| crystal | case | functional | remark | result |
|---|---|---|---|---|
| CF2C(O)CC(CF2)O* → CF2C(O)CC(CF)O* + F*, Al/Cu-terminated η2-CuAl(001), axes b < c < a | - | optB88-vdW//rev-vdW-DF2 | not checked against measurements | reaction energy relative to isolated adsorbed species, without coadsorbate interactions -1.70 eV |
| reaction ScBr* + H* → Sc* + HBr* on Sc/Si-terminated ScSi(010) (axes c < a < b) | - | r2SCAN+rVV10//rev-vdW-DF2 | this method puts whole depositions too far uphill | reaction energy relative to isolated adsorbed species, without coadsorbate interactions 3.46 eV |
| cyclo[CH(SiI3)CHCHCHCH]* → cyclo[CH(SiI2)CHCHCHCH]* + I* on the Si/Ti-terminated C54-TiSi2(131) surface (axes a < b < c) | - | RPBE//rev-vdW-DF2 | not checked against measurements | reaction energy relative to isolated adsorbed species, without coadsorbate interactions -1.76 eV |
| α-cristobalite SiO2(101) with 4.9 single silanols per nm² | reaction O-SiMe2(NMe2)* + O → O-SiOMe(NMe2)* + Me (ligand's substitution by a radical; following O-H* + SiMe2(NMe2)2 → O-SiMe2(NMe2)* + HNMe2; the grafted Si is bonded to one O of the surface), 1.63 nm² cell | HSE06-D3(BJ)//r2SCAN+rVV10 | not checked against measurements | net energy change from isolated reactants to isolated products -1.95 eV |
| the reaction CH3CH(CH3)NC(CH3)N* → CH3C(CH3)NC(CH3)N* + H* on Al/Ni-terminated NiAl(110) precovered with 12.8 Al per nm² | 0.94 nm² cell | optB88-vdW//rev-vdW-DF2 | not checked against measurements; the surface itself rearranges | reaction energy relative to isolated adsorbed species, without coadsorbate interactions 1.06 eV |
| reaction NiCl2* + H* → NiCl* + HCl* on Ni/Si-terminated NiSi(010) (axes b < a < c) | - | RPBE//rev-vdW-DF2 | this method puts whole depositions too far uphill | reaction energy relative to isolated adsorbed species, without coadsorbate interactions 0.93 eV |
| reaction Hf(CH3O)(MeCp)2(CH3)(NH2)* → Hf(CH3O)(MeCp)2(CH3)(NH)* + H* on Hf/N-terminated HfN(100) | - | optB88-vdW//rev-vdW-DF2 | this method puts whole depositions too far uphill | reaction energy relative to isolated adsorbed species, without coadsorbate interactions -0.26 eV |
| Ge(110), with one F on each top Ge atom | etch step (*Ge)GeF3 + HF(g) → *GeH + GeF4(g) (HF breaking the last Ge-Ge back bond; once the site has reacted with 2 F2), 1.36 nm² cell | HSE06-D3(BJ)//r2SCAN+rVV10 | not checked against measurements; may include the relief of strain in an etched pit; other bonds change too | net energy change from isolated reactants to isolated products -0.26 eV; energy of the adsorbed products relative to the separated reactants -0.58 eV; E_des of the gaseous product 0.33 eV |
| InGaZnO4 with an amorphous structure | reaction Zn-O + NH3 → Zn-NH2 + H-O of one molecule with one Zn-O bond, typical-bond average, N = 3 | rev-vdW-DF2 on r2SCAN+rVV10 geometries | the same calculation in r2SCAN+rVV10 missed its lab check on reaction energies; a learned potential made the glass; the search is unsure in glasses with a metal; at some sites the attacked bond doesn't fully break | energy of the product minus that of the free molecule plus the empty glass 1.68 eV |
| elementary step CCHCHCHCCC* → CCHCHCHC* + C2* on RuAl(110) with mixed Al/Ru termination | - | RPBE//rev-vdW-DF2 | not checked against measurements | reaction energy relative to isolated adsorbed species, without coadsorbate interactions -0.12 eV |
| 4H-SiC(000-1):H (1 ML, one H per top C atom) | etch step (*Si)3CH + O(g) → (*Si)3C• + OH(g) (O• taking H), surface unit cell of 0.98 nm² | RPBE//r2SCAN+rVV10 | not checked against measurements; on the hexagonally stacked one of this polytype's two terraces | energy of reaction between the separated reactants and the separated products -0.37 eV |
| elementary step BH3* + * → BH2* + H* on Pt(111) | - | optB88-vdW//rev-vdW-DF2 | not checked against measurements | reaction energy relative to isolated adsorbed species, without coadsorbate interactions -0.13 eV |
| Al(CH3)3* → Al(CH3)2* + CH3* on Al-terminated Al3Ta(110) with 3.6 N(CH3)2 nm⁻² preadsorbed | 1.4 nm² surface supercell | r2SCAN+rVV10//rev-vdW-DF2 | this method puts whole depositions too far uphill; it may split as it lands; the layer rearranges into a higher form than its reference, and a lower one may exist | reaction energy relative to isolated adsorbed species, without coadsorbate interactions -0.34 eV |
| reaction iPr-amd* → CH3CH(CH3)NC(CH3)NC(CH3)CH3* + H* on Al-terminated Ni2Al3(10-11) | iPr-amd: N,N'-diisopropylacetamidinate | RPBE//rev-vdW-DF2 | not checked against measurements | reaction energy relative to isolated adsorbed species, without coadsorbate interactions 0.08 eV |
| amorphous Si:H at 10 at.% H concentration (cell composition H12Si108) | reaction Si-Si + HBr → Si-Br + H-Si of one molecule with one Si-Si bond, one typical site, d(Si–Si) = 2.35 Å, attacked Si bound to 4 Si, leaving Si to 4 Si, ∠(attacked–leaving–neighbor) = 98°, 100°, 102° | rev-vdW-DF2 on r2SCAN+rVV10 geometries | the same calculation in r2SCAN+rVV10 missed its lab check on reaction energies; a learned potential made the glass; some cells of the glass have a lower form; the molecule splits at another bond first | energy of the product minus that of the free molecule plus the empty glass 1.61 eV |
| elementary step HCOOH* → HCO* + OH* over Rh(111) in the presence of 3.0 preadsorbed CH2CHCH2 species per nm² | 1.01 nm² surface supercell | RPBE//rev-vdW-DF2 | not checked against measurements | reaction energy relative to isolated adsorbed species, without coadsorbate interactions 0.40 eV |